Calculated properties

Task: estimate the LDA result for ordered ScBiTe₀.₅Se₀.₅ (P4mm, No. 99) (ε_biax = +2% in the (100) plane, all other strains zero).
Answer: density of states within about 0.2 eV of the Fermi level 0.179 states/eV per atom

Q: What does r2SCAN give for TaP (tantalum phosphide) (I4₁md, No. 109) (+1.6% [110] uniaxial strain, lateral dimensions fixed)?
A: The energy relative to the unstrained cell is 5.683 meV/atom and the uniaxial stress, positive in tension is 7.034 GPa.